Calculated properties

Calculations on N on O's site next to a vacancy of In in InGaZnO4 [P2/m] (Ga and Zn ordered in rows, charge +1, spin 1/2, on the In site with 6 O at a mean 2.19 Å and the O site with 1 Ga and 3 In at a mean 2.15 Å, about C1 symmetry, nucleus: N with 2 O at 1.37 to 1.38 Å, part of the defect and with the most spin) with HSE06 hybrid DFT yield a ¹⁴N Fermi contact hyperfine constant of 44.8 MHz, a nitrogen-14 anisotropic hyperfine parameter (A∥ − a)/2 of 43.4 MHz, a C_Q(¹⁴N) of 5.12 MHz, an EFG asymmetry (V_xx − V_yy)/V_zz of 0.43, a spin-up minus spin-down electron count in the atom's Voronoi cell of 0.711 electrons and a local s-channel spin population (PAW-sphere projection) of 0.024 electrons.